[DFT (r2SCAN)] NiTl6 in P4/mmm (remark: doubtful: the k-mesh, or the interpolation on it, may be too coarse): lattice constant a = 4.635 Å, lattice constant c = 8.716 Å
[DFT (r2SCAN)] chalcopyrite AgInTe2, Zn-on-In substitution (Zn_In), 1 out of 8 (remark: doubtful: the k-mesh, or the interpolation on it, may be too coarse): lattice constant a = 6.495 Å, lattice constant c = 12.72 Å
[DFT (r2SCAN)] Ti4NiAl7 in Immm: lattice constant a = 3.873 Å, lattice constant b = 7.816 Å, lattice constant c = 12.04 Å
[DFT (PBEsol)] HfCo6Zn5, slab model of the (010) surface, approx. thickness: 12 Å, orientation: {110} (parent cubic basis): lattice constant a = 4.060 Å, lattice constant b = 5.760 Å, mean distance to the nearest neighbour = 2.456 Å, height between the outermost atoms = 10.40 Å